## Ir atom adsorbed on free-standing graphene containing a divacancy with 4 O-for-C substitutions around its edge, at its deepest site
r2SCAN+rVV10 results
remark: the spin state depends on the k-mesh; a lower state that displaces an atom of the sheet isn't counted
Hirshfeld atomic spin moment, Ir: 0.00 Bohr magnetons
total magnetization: 0 Bohr magnetons